Calculations on a Zn atom (neighbours O at 1.90, 2.02, 2.04 and 2.32 Å; H at 1.78 Å; nearest metal Zn at 2.93 Å; 1.78 Å from the defect) at an O vacancy holding two H (charge +1; as two H on metals; the missing O was bonded to 2 In, 1 Ga and 1 Zn; nearest metals Ga at 2.1 Å, In at 2.2 Å, Zn at 2.3 Å, In at 2.5 Å and Zn at 3.2 Å) in non-crystalline InGaZnO4 with r2SCAN (remark: a learned potential made the glass; the structure isn't a minimum in HSE06; this form is never the stable one in HSE06) yield an atomic s spin population ρs in the PAW sphere of -0.007 electrons, a p-orbital spin population in the atom's PAW sphere of 0.009 electrons and a d spin density integrated over the atom's PAW sphere of 0.053 electrons.